BAs (F-43m, no. 216), in tension along [100], other stresses relaxed
functional: DFT-r2SCAN
B-As bond length (most elongated bond of this type) under a tensile strain of 12.5%: 2.145 Å
B-As bond length (most elongated bond of this type) under a tensile strain of 15%: 2.162 Å
B-As bond length (most elongated bond of this type) under a tensile strain of 17.5%: 2.182 Å
B-As bond length (most elongated bond of this type) under a tensile strain of 20%: 2.202 Å
B-As bond length (most elongated bond of this type) under a tensile strain of 22.5%: 2.223 Å
B-As bond length (most elongated bond of this type) under a tensile strain of 25%: 2.245 Å